1. the reaction CH2C(C)CHCHC* → CHCHC* + CH2CC* on Sc/Si-terminated ScSi(010) (axes c < a < b): rev-vdW-DF2 C-C distance in the transition state (breaking bond) 2.07 Å, magnitude of the transition state's imaginary frequency (rigid slab) 294 cm-1, net Bader charge on the adsorbate in the transition state -3.58 e, zero-point correction to the forward barrier -0.12 eV
2. perovskite SrTiO3 with 4 Ca for Sr in 8 formula units, one quasi-random cell, (110) film at 0% biaxial strain, space group Pm, pseudocubic axes a ≤ b: PBEsol (remark: not checked against measurements; the perovskite cell's tilts and polarity may come from its cation order; for one orientation of the dopants; the cell is polar, so this may be a frozen ferroelectric's response; omits the quantum motion that keeps real SrTiO3 non-polar; includes local shifts around the defects) ionic polarization from formal charges 28.4 μC/cm²
3. SiGe:Bi (F-43m, N_Bi = 7.3×10²⁰ cm⁻³, 3.12% of Ge sites), ordered alloy, periodically repeated neutral dopants, lattice constants fixed at the undoped r2SCAN values, no SOC: LAK on r2SCAN geometries (remark: not checked against measurements) energy of the conduction valley at L relative to the band edge (undoped host) 0.451 eV, change on doping in the energy of the conduction valley at L relative to the band edge 0.040 eV
4. B_Ti in Al$_3$Ti(110) (Al-terminated, site depth 4.0 Å), boron relaxes away from the ideal site: r2SCAN+rVV10 on rescaled rev-vdW-DF2 geometries (remark: the same calculation in rev-vdW-DF2 missed its lab check on pure metals) substitution energy (B taken from gaseous BH3 minus 3/2 H2, Ti returned to solid Ti) 2.51 eV
5. BN in F$\bar{4}$3m, hydrogen in an interstitial position, q = -1, defect density 1×10²⁰ cm⁻³, without phonon-carrier scattering: r2SCAN + T-matrix and Boltzmann transport (remark: this method missed its lab check on dopants that give free carriers; the defect's scattering is probably a little low) reduction of the lattice thermal conductivity at 300 K 48 %, added thermal resistivity at 300 K 1.1 m K/kW
6. F-decorated Σ3(112)/[1$\bar{1}$0] STGB in fcc-Rh, substituted for Rh, areal solute concentration 1.41 atoms/nm²: r2SCAN + Landauer transport (remark: this method missed its lab check on pure metals' clean boundaries; may not be converged) specific resistance added to the clean boundary's 0.063 fΩ m², specific resistance 0.430 fΩ m², mean electron reflection probability 49.9 %, Landauer conductance per area 1.159 ×10¹⁵ S/m²
7. AlAs, copper at the aluminum position, q = -2, defect density 1×10²⁰ cm⁻³, without phonon-carrier scattering: r2SCAN + T-matrix and Boltzmann transport (remark: this method missed its lab check on dopants that give free carriers; the defect's scattering is probably a little low) lattice thermal conductivity at 300 K (free paths limited by boundaries to 20 nm) 6.87 W/(m K), lattice thermal conductivity at 300 K (free paths limited by boundaries to 100 nm) 14.6 W/(m K), lattice thermal conductivity at 300 K (free paths limited by boundaries to 1000 nm) 27.3 W/(m K)
8. process RhCl(PF3)2(g) + e⁻ → Rh(PF3)2(g) + Cl⁺(g) + 2e⁻: PBE0-D3(BJ)//ωB97X-D3(BJ) (remark: not checked against measurements) thermochemical threshold energy at 0 K 16.62 eV
9. cubic SrTiO3 in Pm-3m, interstitial H: r2SCAN Bader charge of the H atom (defect charge +1) 0.54 e
10. NO adsorbate on Ir(211): r2SCAN+rVV10//rev-vdW-DF2 (remark: the same calculation in rev-vdW-DF2 missed its lab check) adsorption energy (negative if bound) -3.02 eV, formation energy (against NH3(g), H2O(g) and H2(g)) 1.44 eV
11. gaseous InMe2(OH2)⁻, singlet, in loosely held pieces, anion of: aquadimethylindium: ωB97X-D3(BJ) shortest In-C distance 2.274 Å, In-O distance 3.722 Å
12. gas-phase dissociative electron attachment e⁻ + Si(NMe2)(OEt) → Si(NMe2) + OEt⁻: ωB97M-V//ωB97X-D3(BJ) (remark: not checked against measurements) thermochemical threshold energy at 0 K 3.04 eV